Computed values

r²SCAN+rVV10 run on BiCs3O3 in P213 finished: Pugh ratio (K/G) = 2.62, longitudinal wave speed c_L = 2.36 km s⁻¹, transverse sound velocity = 1.19 km s⁻¹, mean sound velocity v_m = 1.33 km s⁻¹, Debye temperature T_D = 132 K, minimum lattice thermal conductivity = 0.29 W/(m·K)
r²SCAN+rVV10 run on CsRbSnS3 in C2/m finished: Pugh ratio (K/G) = 2.56, longitudinal wave speed c_L = 2.80 km s⁻¹, transverse sound velocity = 1.42 km s⁻¹, mean sound velocity v_m = 1.59 km s⁻¹, Debye temperature T_D = 147 K, minimum lattice thermal conductivity = 0.30 W/(m·K)
r2SCAN run on LaYFe2Si2 in P4mm (remark: metallic, and in good metals electrons carry most of the heat) finished: Pugh ratio (K/G) = 1.91, longitudinal wave speed c_L = 4.71 km s⁻¹, transverse sound velocity = 2.62 km s⁻¹, mean sound velocity v_m = 2.91 km s⁻¹, Debye temperature T_D = 322 K, minimum lattice thermal conductivity = 0.76 W/(m·K)
r²SCAN+rVV10 run on PtNiTe4 in P2/m (remark: metallic, and in good metals electrons carry most of the heat) finished: Pugh ratio (K/G) = 1.76, longitudinal wave speed c_L = 3.33 km s⁻¹, transverse sound velocity = 1.90 km s⁻¹, mean sound velocity v_m = 2.11 km s⁻¹, Debye temperature T_D = 218 K, minimum lattice thermal conductivity = 0.48 W/(m·K)
r²SCAN+rVV10 run on Al2SrTe4 in P4/nbm finished: Pugh ratio (K/G) = 1.62, longitudinal wave speed c_L = 3.35 km s⁻¹, transverse sound velocity = 1.95 km s⁻¹, mean sound velocity v_m = 2.17 km s⁻¹, Debye temperature T_D = 201 K, minimum lattice thermal conductivity = 0.39 W/(m·K)
r²SCAN+U run on Ti2CaO4 in Pmmn finished: Pugh ratio (K/G) = 1.93, longitudinal wave speed c_L = 7.46 km s⁻¹, transverse sound velocity = 4.13 km s⁻¹, mean sound velocity v_m = 4.60 km s⁻¹, Debye temperature T_D = 590 K, minimum lattice thermal conductivity = 1.6 W/(m·K)
r2SCAN run on Zn2AuY in Cmcm (remark: metallic, and in good metals electrons carry most of the heat) finished: Pugh ratio (K/G) = 3.00, longitudinal wave speed c_L = 3.88 km s⁻¹, transverse sound velocity = 1.86 km s⁻¹, mean sound velocity v_m = 2.10 km s⁻¹, Debye temperature T_D = 235 K, minimum lattice thermal conductivity = 0.60 W/(m·K)
r2SCAN run on Sc6BS5 in C2/m (remark: metallic, and in good metals electrons carry most of the heat) finished: Pugh ratio (K/G) = 1.42, longitudinal wave speed c_L = 7.49 km s⁻¹, transverse sound velocity = 4.51 km s⁻¹, mean sound velocity v_m = 4.99 km s⁻¹, Debye temperature T_D = 574 K, minimum lattice thermal conductivity = 1.4 W/(m·K)
r²SCAN+rVV10 run on SrSnS3 in R-3 finished: Pugh ratio (K/G) = 2.95, longitudinal wave speed c_L = 4.68 km s⁻¹, transverse sound velocity = 2.26 km s⁻¹, mean sound velocity v_m = 2.54 km s⁻¹, Debye temperature T_D = 256 K, minimum lattice thermal conductivity = 0.59 W/(m·K)
r2SCAN run on LaCuZnSi2 in I-4m2 (remark: metallic, and in good metals electrons carry most of the heat) finished: Pugh ratio (K/G) = 1.61, longitudinal wave speed c_L = 5.52 km s⁻¹, transverse sound velocity = 3.21 km s⁻¹, mean sound velocity v_m = 3.57 km s⁻¹, Debye temperature T_D = 407 K, minimum lattice thermal conductivity = 0.98 W/(m·K)
r2SCAN run on Ir3TiY2Si4 in P-4m2 (remark: metallic, and in good metals electrons carry most of the heat) finished: Pugh ratio (K/G) = 3.98, longitudinal wave speed c_L = 5.02 km s⁻¹, transverse sound velocity = 2.18 km s⁻¹, mean sound velocity v_m = 2.46 km s⁻¹, Debye temperature T_D = 284 K, minimum lattice thermal conductivity = 0.79 W/(m·K)
r2SCAN run on SnIr2Y2 in Immm (remark: metallic, and in good metals electrons carry most of the heat) finished: Pugh ratio (K/G) = 2.88, longitudinal wave speed c_L = 4.22 km s⁻¹, transverse sound velocity = 2.06 km s⁻¹, mean sound velocity v_m = 2.31 km s⁻¹, Debye temperature T_D = 247 K, minimum lattice thermal conductivity = 0.60 W/(m·K)